First-principles data

Q: What does r2SCAN+rVV10 give for SrAg2SnSe4 (I222)?
A: The shear modulus G is 14.1 GPa, the elastic modulus (E) is 38.0 GPa, the Poisson's coefficient ν is 0.34, the ρ is 5.79 g/cm³, the modulus of hydrostatic compression is 37.6 GPa and the universal elastic anisotropy index is 0.61.